Calculated properties

formula	symmetry	case	theory	remark	result
corundum (aluminium oxide)	-	complex of a Ga dopant on an Al site and a Cl dopant on an O site, charge +2, spin 1/2, about C1 symmetry, nucleus: Ga with 4 O at 1.80 to 2.11 Å and 1 Cl at 2.33 Å, part of the defect, 2.63 Å from the atom with the most spin	r2SCAN on HSE06 geometries	-	quadrupole coupling eQVzz/h of ⁶⁹Ga 45.9 MHz; net spin on the atom (in its Voronoi cell) 0.000 electrons
zinc-blende ZnSe	F-43m	complex of a vacant Se site and a vacant Se site, in its lowest form at each charge	HSE06	it may have changed its form; not checked against measurements	change in formation energy at a hydrostatic volume change of -1.5% (charge 0) -190 meV